Within r2SCAN+rVV10, a shorted capacitor of polar (Pca21) Hf0.5Zr0.5O2 (001) between Ta(110) electrodes (8 cation planes thick, ordered alloy, bcc Ta strained to fit the film, abrupt single-domain model, polarization counted from cubic fluorite, polarized from bottom to top, with one O moved from the film's outermost layer into the electrode at the top interface, one per 79 Å², neutral cell, planes counted from the interface that the polarization points away from) (remark: not checked against measurements) is found to have a change in band position relative to the Fermi level in cation plane 1 on introducing the defect of -0.02 eV, a change in band position relative to the Fermi level in cation plane 2 on introducing the defect of -0.03 eV, a change in band position relative to the Fermi level in cation plane 3 on introducing the defect of -0.04 eV, a change in band position relative to the Fermi level in cation plane 4 on introducing the defect of -0.06 eV, a change in band position relative to the Fermi level in cation plane 5 on introducing the defect of -0.06 eV and a change in band position relative to the Fermi level in cation plane 6 on introducing the defect of -0.07 eV. Within r2SCAN+rVV10, a short-circuited WSi2(110)/wurtzite AlN(0001)/WSi2(110) capacitor (8 cation planes thick, tetragonal WSi2 strained to fit the film, abrupt single-domain model, polarized from bottom to top, with one N vacancy in the outermost layer at the bottom interface, one per 75 Å², neutral cell, planes counted from the interface that the polarization points away from) (remark: not checked against measurements; an electrode reconstructed) is found to have a change in band position relative to the Fermi level in cation plane 1 on introducing the defect of -0.21 eV, a change in band position relative to the Fermi level in cation plane 2 on introducing the defect of -0.22 eV, a change in band position relative to the Fermi level in cation plane 3 on introducing the defect of -0.18 eV, a change in band position relative to the Fermi level in cation plane 4 on introducing the defect of -0.15 eV, a change in band position relative to the Fermi level in cation plane 5 on introducing the defect of -0.11 eV and a change in band position relative to the Fermi level in cation plane 6 on introducing the defect of -0.08 eV.